{"compound": "beta-Ga2O3", "space_group": "C2/m", "system": "Mg atom occupying a Ga lattice site neighboring a Mg atom occupying a Ga lattice site, charge +1, spin 3/2, on the Ga site with 6 O at a mean 2.00 Å and the Ga site with 6 O at a mean 2.00 Å, about C1 symmetry, nucleus: Ga with 4 O at 1.80 to 1.91 Å, 1.91 Å from the atom with the most spin", "method": "r2SCAN on HSE06 geometries", "⁶⁹Ga quadrupole coupling constant [MHz]": 26.9, "N↑ − N↓ in the atom's Voronoi cell [electrons]": -0.006}
{"compound": "wurtzite GaN", "space_group": "P63mc", "system": "N-site vacancy neighboring an In atom occupying a Ga lattice site, charge 0, spin 1/2, about Cs symmetry, nucleus: Ga with 4 N at 1.93 to 1.95 Å, 3.14 Å from the atom with the most spin", "method": "r2SCAN on HSE06 geometries", "⁶⁹Ga quadrupole coupling constant [MHz]": 3.03, "N↑ − N↓ in the atom's Voronoi cell [electrons]": 0.012}